1. GaAl7As8 (Amm2), Hg substituting for Al (site 4 of 4), 1 in 21: r2SCAN+D3(BJ)+SOC (remark: doubtful: it includes the strain energy of another functional's geometry) energy of substitution 2.15 eV
2. ordered Sr₀.₅Ca₀.₅TiO₃ (I4̄2m, no. 121), (100) surface, 5.4 Å thin film: DFT-PBEsol surface energy 0.92 J m⁻²
3. CuMnTi₄ (P4/mmm, no. 123), neutral copper-on-manganese antisite defect (CuMn), 24-atom supercell, referenced to the pure elements: DFT-PBEsol E_form 0.06 eV
4. ZnLiKTe₂ (C2/m, no. 12), (100) surface, 6.0 Å thin film: DFT (LDA) (remark: doubtful: it includes the strain energy of another functional's geometry) surface energy 0.39 J m⁻²
5. Ag₂Nb₃ (I4/mmm, no. 139), (110) surface, 7.1 Å thin film: DFT-HSE06 work function Φ 4.41 eV
6. Nb₅S₂ (I4/mmm, no. 139), (110) surface, 9.5 Å thin film: r2SCAN+rVV10 surface energy 1.83 J m⁻²
7. Al₃IrLa (I4mm, no. 107), (100) surface, 4.3 Å thin film: BLYP work function Φ 2.70 eV
8. InSc₂N (Cmcm, no. 63), (001) surface, 11.2 Å thin film: HSE12 work function Φ 3.25 eV
9. D022 Al₃Nb, cobalt replacing aluminum (CoAl) (site 2 of 2), site fraction 1/27: DFT-r2SCAN energy of substitution 1.19 eV
10. NaIrS2 (P-3m1), (10-10) surface, 6.3 Å film: DFT-HSE06 surface energy 0.93 J m⁻²
11. Ga₂ZnAuBa (I4̄m2, no. 119): PET-OMat-S (machine-learned potential) E_form -0.44 eV/atom
12. MgCu2SnSe4 (Pmn21): DFT-HSE06 calculated E_gap (HOMO-LUMO) 1.124 eV
13. AuMoV₂ (P4/nmm, no. 129), (100) surface, 9.2 Å thin film: DFT-PBEsol surface energy 2.65 J m⁻²
14. Ba2CaTi3F18 (Immm): vdW-DF-cx (remark: doubtful: it includes the strain energy of another functional's geometry) alloy formation enthalpy from the Fm3̄m parent compounds BaTiF₆ and CaTiF₆ 9.856 meV per atom
15. Cu₃Mn₃Se₈ (R3̄m, no. 166): DFT-PBEsol a-axis length 7.062 angstrom, unit cell dimension c 18.00 angstrom
16. InPd₂Ti₂ (P4/mbm, no. 127), (100) surface, 7.4 Å thin film: DFT-r2SCAN work function Φ 3.97 eV
17. As2Se3 (C2/m), B substituting for As (6-fold site), 1 in 12: r2SCAN+rVV10 energy of substitution 0.81 eV
18. InZnCaBa (F4̄3m, no. 216): DFT-HSE06 calculated E_gap 0.00 eV
19. Co₂WVGe₂ (Pmn2₁, no. 31): SOGGA (remark: doubtful: it includes the strain energy of another functional's geometry) E_form -0.28 eV/atom
20. MoNb₂Ge₆ (C222, no. 21), (001) surface, 20.1 Å thin film: OFR2 work function Φ 4.10 eV
21. Y5Sc3Sb8 (R-3m), neutral Sb vacancy (next to 3 Sc and 3 Y), 32-atom cell, from the pure elements: AM05 (remark: doubtful: it includes the strain energy of another functional's geometry) E_form 3.27 eV
22. InNiY₂, (110) surface slab, slab thickness of about 7 Å, indexed in the ordered cell, In atoms nearest the surface replaced with Mg: DFT-PBEsol work function Φ 3.40 eV
23. Al₅Co₂ (P6₃/mmc, no. 194), mercury replacing aluminum (HgAl) (next to 6 Al and 6 Co), site fraction 1/20: OFR2 near-Fermi-level density of states (DOS, window half-width ≈ 0.4 eV) 0.351 states/eV per atom
24. PtIrScMg (P4mm, no. 99), zinc replacing magnesium (ZnMg), site fraction 1/8: DFT-HSE06 near-Fermi-level density of states (DOS, window half-width ≈ 0.4 eV) 0.184 states/eV per atom
25. Ag2InSnTe4 (I-42m), Al substituting for Sn, 1 in 4: DFT-PBEsol near-Fermi-level density of states (DOS, window half-width ≈ 0.4 eV) 0.220 states/eV per atom
26. Cu₄Ni₄Rh (I4/mmm, no. 139): DFT-r2SCAN net spin moment 0.25 Bohr magnetons per atom
27. Ni₃Ge (I4/mmm, no. 139), (100) surface, 3.6 Å thin film: rev-vdW-DF2 calculated E_gap 0.00 eV
28. CuAg₂PTe₄ (I4̄, no. 82): MS0 calculated E_gap (HOMO-LUMO) 0.000 eV
29. CaPd3Al2 (P6/mmm): DFT-r2SCAN a-axis length 5.602 angstrom, unit cell dimension c 3.912 angstrom, ρ 6.455 g/cm³, mean nearest-neighbor separation 2.654 angstrom, average bond length from Pd to its 8 closest atoms 2.669 angstrom
30. CoI₂O₆ (P2₁, no. 4): DFT-HSE06 net spin moment 0.33 Bohr magnetons per atom
31. CrPdAs (Pnma): PBEsol+DMFT largest local d moment surviving at long times in the paramagnet 3.701 μ_B, instantaneous d-shell moment (maximum over sites) 3.906 μ_B
32. ordered In₀.₅Al₀.₅P₀.₅As₀.₅ (Pmn2₁, no. 31): PET-OMat-S (machine-learned potential) atomic volume 24.9 Å³ per atom